Computed values

compound	symmetry	system	theory	remark	formation energy [eV/atom]
Zr6NbBi	Amm2	-	r2SCAN+SOC	-	-0.05
CsAgBr2	P4/nmm	-	LDA	doubtful: it includes the strain energy of another functional's geometry	-1.24
Rb5CuSb2	R-3m	-	SevenNet-0 (machine-learned potential)	-	-0.31
TaMoS3Se	Pmc21	-	SevenNet-l3i5 (machine-learned potential)	doubtful: it includes the strain energy of another functional's geometry	-0.90
LiCu2AgZrSe4	P-42m	-	HSE06	-	-0.90
Pt2In3	P-3m1	-	MS0	doubtful: it includes the strain energy of another functional's geometry	-0.54
Fe2Co2SiGe	Pmn2_1	-	optB86b-vdW	doubtful: it includes the strain energy of another functional's geometry	-0.24
PtAu4	I4/m	-	AM05	doubtful: it includes the strain energy of another functional's geometry	0.04
BiSbO4	I41/a	-	PBEsol	-	-1.33
NbS2	R3m	sheet, 1 layer	vdW-DF2	-	-1.14
AgHg2GaSeS3	Cm	-	r²SCAN	-	-0.40
Li2TeS3	P2_1/c	-	MACE-MPA-0 (machine-learned potential)	-	-0.69